First-principles data

compound; space group; case; method; remark; result
NiAs-type BaO; P63/mmc; +2% biaxial strain in the (10-10) plane, other dimensions held; vdW-DF2; -; wavenumber of the lowest-lying optical phonon at the Brillouin zone centre (negative if imaginary) 66.04 1/cm
Cu3CdZn2O6; P3m1; -; MACE-MPA-0 (machine-learned potential); -; wavenumber of the lowest-lying optical phonon at the Brillouin zone centre (negative if imaginary) 34.23 1/cm
NiIn2; P4/mmm; -; DFT-PBEsol; -; average volume per atom 19.2 A^3/atom
Li3Au; Fm-3m; -; DFT-PBEsol; -; formation enthalpy -0.37 eV per atom
TiNbGa6; P4/mmm; -; SevenNet-0 (machine-learned potential); -; "elastic constant C44 23.74 GPa; ν (Hill average) 0.373; longitudinal sound speed in the polycrystalline material 4.586 km/s; transverse elastic wave velocity in the polycrystal 2.064 km/s; Debye temperature from elastic wave velocities 274.9 K"
CrPt2Pd; P4/mmm; -; DFT (r2SCAN); -; "DOS within ~0.2 eV of EF 1.278 states/eV per atom; mean magnitude of the group velocity on the Fermi surface 3.047 10⁵ m/s; spin polarization ratio near the Fermi energy 42.35 %; maximum site-projected spin moment 3.246 Bohr magnetons"
Ti2NiGa; P4/mmm; on the lattice of Sc2NiGa; WC; -; calculated E_gap 0.00 eV
PbCr2O6; P-31m; -; DFT (r2SCAN); -; wavenumber of the lowest-lying optical phonon at the Brillouin zone centre (negative if imaginary) -219.3 1/cm
Sr2Ag3Al; Cm; on the lattice of Sr2Zn3Al; hybrid DFT (HSE06); -; calculated E_gap 0.00 eV
Al2SeS; P3m1; -; BEEF-vdW; without LO-TO splitting; highest phonon wavenumber at q = 0 (without LO–TO splitting) 468 1/cm
Nb3N; P-6m2; -; r2SCAN+SOC; -; average volume per atom 14.9 A^3/atom
Rb2SnH6; Fm-3m; -; PET-OMat-S (machine-learned potential); -; average volume per atom 18.2 A^3/atom
NaCrTiS4; Cm; at 2.5 GPa; DFT (LDA); -; maximum site-projected spin moment 2.519 Bohr magnetons
Mg2CdHgSe4; Pm; +1.5% biaxial strain in the (100) plane, other dimensions held; MACE-MPA-0 (machine-learned potential); -; "strain-induced change in total energy 2.657 meV per atom; average in-plane stress (σxx + σyy)/2 (tensile > 0) 0.912 GPa"
Na2InGaH4; Amm2; +1.6% uniaxial strain along [001]; hybrid DFT (HSE06); -; calculated E_gap 1.39 eV
ZrNbTi2N4; Pmm2; -; DFT (r2SCAN); -; electrical resistivity at 300 K 34.3 uOhm cm